formula  case  theory  remark  Ru 3d5/2 chemical shift referenced to the substrate's own Ru 3d5/2 line [eV]
clean (110)-oriented RuAl surface  surface Ru atom (bonded to 6 Al and 4 Ru, and to 3 C of the adsorbate; 0.4 Å above the adsorbate-free surface's top heavy atom) beside intact adsorbed (2,4-dimethylpentadienyl)(ethylcyclopentadienyl)ruthenium, adsorption density 1.00 nm⁻²  RPBE ΔSCF on r²SCAN+rVV10 geometries  its lab check passed, but had no case like this; partly dissociated, with a bond stretched by over 18%  0.72